DFT results

Within r²SCAN-D4//ωB97X-D3(BJ), gaseous SnH3Ph (name: trihydrido(phenyl)tin) (remark: not checked against measurements; the ion is at best metastable) is found to have an adiabatic electron affinity of -0.09 eV and an anion vertical detachment energy of 1.34 eV.
gaseous SiFCl2Br (name: bromodichlorofluorosilane) was studied in CCSD(T)//ωB97X-D3(BJ) (remark: not checked against measurements), where its adiabatic electron affinity equals 0.72 eV and its anion vertical detachment energy equals 2.74 eV.
Within r²SCAN-D4//ωB97X-D3(BJ), gaseous Al(CH2tBu)Cl2 (name: dichloro(neopentyl)aluminium) (remark: not checked against measurements) is found to have an adiabatic electron affinity of 0.99 eV and an anion vertical detachment energy of 2.03 eV.
Within B2GP-PLYP-D3(BJ)//ωB97X-D3(BJ), gaseous SiH3Cl (name: chlorosilane) (remark: the ion is at best metastable) is found to have an adiabatic electron affinity of -0.39 eV.
Within B2GP-PLYP-D3(BJ)//ωB97X-D3(BJ), gaseous SeMe(NHMe) (name: methyl(methylamido)selenium) (remark: not checked against measurements; the ion is at best metastable) is found to have an adiabatic electron affinity (the anion is in loosely held pieces) of -0.08 eV and an anion vertical detachment energy (the anion is in loosely held pieces) of 2.12 eV.
Within B2GP-PLYP-D3(BJ)//ωB97X-D3(BJ), gaseous WH2F3 (name: trifluorodihydridotungsten) (remark: not checked against measurements; a ground state's spin is unsure) is found to have an adiabatic electron affinity of 2.12 eV and an anion vertical detachment energy of 2.45 eV.
Within r²SCAN-D4//ωB97X-D3(BJ), gaseous AlH2(nBu) (name: butyldihydridoaluminium) (remark: not checked against measurements) is found to have an adiabatic electron affinity of 0.39 eV and an anion vertical detachment energy of 1.07 eV.
gaseous FeCpEt(CO) (name: carbonyl(cyclopentadienyl)(ethyl)iron) was studied in B2GP-PLYP-D3(BJ)//ωB97X-D3(BJ) (remark: not checked against measurements; the double hybrid and the other functionals disagree; a ground state's spin is unsure; spin-contaminated), where its adiabatic electron affinity (the anion is rearranged) equals 0.09 eV.
gaseous BH(NEt2) (name: (diethylamido)hydridoboron) was studied in PBE0-D3(BJ)//ωB97X-D3(BJ) (remark: not checked against measurements; the ion is at best metastable), where its adiabatic electron affinity equals -0.21 eV and its anion vertical detachment energy equals 0.05 eV.
gaseous dmp (name: 3-dimethylaminopropyl radical) was studied in CCSD(T)//ωB97X-D3(BJ), where its adiabatic electron affinity equals 0.07 eV.
gaseous BMeBr2 (name: dibromo(methyl)borane) was studied in r²SCAN-D4//ωB97X-D3(BJ) (remark: not checked against measurements), where its adiabatic electron affinity equals 0.53 eV and its anion vertical detachment energy equals 1.54 eV.
gaseous CH3I (name: iodomethane) was studied in ωB97M-V//ωB97X-D3(BJ) (remark: not checked against measurements), where its adiabatic electron affinity (the anion is in loosely held pieces) equals 0.72 eV and its anion vertical detachment energy (the anion is in loosely held pieces) equals 3.03 eV.
Within PBE0-D3(BJ)//ωB97X-D3(BJ), gaseous SiF(OMe) (name: fluoro(methoxo)silicon) (remark: not checked against measurements; the ion is at best metastable) is found to have an adiabatic electron affinity of 0.12 eV and an anion vertical detachment energy of 0.48 eV.
Within ωB97M-V//ωB97X-D3(BJ), gaseous CF2CN (remark: not checked against measurements) is found to have an adiabatic electron affinity of 1.98 eV.
gaseous RuO2F (name: fluorodioxoruthenium) was studied in ωB97M-V//ωB97X-D3(BJ) (remark: not checked against measurements), where its adiabatic electron affinity equals 3.21 eV and its anion vertical detachment energy equals 3.42 eV.
Within r²SCAN-D4//ωB97X-D3(BJ), gaseous hfac (name: the neutral radical of the hexafluoroacetylacetonato ligand) (remark: this method's mean absolute error is over its lab check's limit) is found to have an adiabatic electron affinity of 4.02 eV.
gaseous H2SO4 (name: sulfuric acid) was studied in B2GP-PLYP-D3(BJ)//ωB97X-D3(BJ) (remark: not checked against measurements), where its adiabatic electron affinity (the anion is in loosely held pieces) equals 1.95 eV and its anion vertical detachment energy (the anion is in loosely held pieces) equals 4.02 eV.
Within ωB97M-V//ωB97X-D3(BJ), gaseous BCl(dmae) (name: chloro(2-dimethylaminoethoxo)boron) (remark: not checked against measurements) is found to have an adiabatic electron affinity (the anion is in loosely held pieces) of 0.89 eV.
Within CCSD(T)//ωB97X-D3(BJ), gaseous SiClBr3 (name: tribromochlorosilane) (remark: not checked against measurements) is found to have an adiabatic electron affinity of 1.07 eV and an anion vertical detachment energy of 2.78 eV.
Within PBE0-D3(BJ)//ωB97X-D3(BJ), gaseous GaO2 (name: gallium dioxide) (remark: this method's mean absolute error is over its lab check's limit) is found to have an adiabatic electron affinity of 3.80 eV.
Within ωB97M-V//ωB97X-D3(BJ), gaseous SiH3CH2CH2SiH2 (remark: not checked against measurements) is found to have an adiabatic electron affinity of 1.47 eV.
Within B2GP-PLYP-D3(BJ)//ωB97X-D3(BJ), gaseous HSO2 (name: hydridodioxosulfur) is found to have an adiabatic electron affinity of 2.49 eV.
gaseous NbBr (name: niobium monobromide) was studied in PBE0-D3(BJ)//ωB97X-D3(BJ) (remark: not checked against measurements; a ground state's spin is unsure), where its adiabatic electron affinity equals 1.20 eV and its anion vertical detachment energy equals 1.34 eV.
Within CCSD(T)//ωB97X-D3(BJ), gaseous CF3CHFCHF2 (name: 1,1,1,2,3,3-hexafluoropropane) (remark: not checked against measurements) is found to have an adiabatic electron affinity (the anion is much stretched) of -0.04 eV and an anion vertical detachment energy (the anion is much stretched) of 3.04 eV.
Within ωB97M-V//ωB97X-D3(BJ), gaseous GaH2(NEt2) (name: (diethylamido)dihydridogallium) (remark: not checked against measurements; the ion is at best metastable) is found to have an adiabatic electron affinity of -0.05 eV and an anion vertical detachment energy of 0.77 eV.
Within PBE0-D3(BJ)//ωB97X-D3(BJ), gaseous PhPO3H2 (name: phenylphosphonic acid) (remark: not checked against measurements; the ion is at best metastable) is found to have an adiabatic electron affinity of 0.03 eV and an anion vertical detachment energy of 0.42 eV.
Within ωB97M-V//ωB97X-D3(BJ), gaseous TiF3(NH3) (name: amminetrifluorotitanium) (remark: not checked against measurements; a ground state's spin is unsure; spin-contaminated) is found to have an adiabatic electron affinity (the anion is in loosely held pieces) of 0.27 eV and an anion vertical detachment energy (the anion is in loosely held pieces) of 1.53 eV.
Within CCSD(T)//ωB97X-D3(BJ), gaseous AlMe(AsH3) (name: (arsine)(methyl)aluminium) (remark: not checked against measurements; more diffuse functions might bind the anion more; the ion is at best metastable) is found to have an adiabatic electron affinity of 0.10 eV and an anion vertical detachment energy of 0.32 eV.
Within B2GP-PLYP-D3(BJ)//ωB97X-D3(BJ), gaseous TeMe(vinyl) (name: methyl(vinyl)tellurium) (remark: not checked against measurements; the ion is at best metastable) is found to have an adiabatic electron affinity (the anion is in loosely held pieces) of -0.18 eV and an anion vertical detachment energy (the anion is in loosely held pieces) of 1.99 eV.
Within ωB97M-V//ωB97X-D3(BJ), gaseous Mo(EtCp)2H2 (name: bis(ethylcyclopentadienyl)dihydridomolybdenum) (remark: not checked against measurements; the ion is at best metastable) is found to have an adiabatic electron affinity of -0.50 eV and an anion vertical detachment energy of 0.67 eV.
gaseous FeI2(CO)3 (name: tricarbonyldiiodoiron) was studied in B2GP-PLYP-D3(BJ)//ωB97X-D3(BJ) (remark: not checked against measurements; a ground state's spin is unsure), where its adiabatic electron affinity equals 4.15 eV.
gaseous C6H4Cl (SMILES Clc1cc[c]cc1) was studied in ωB97M-V//ωB97X-D3(BJ) (remark: not checked against measurements), where its adiabatic electron affinity equals 1.46 eV.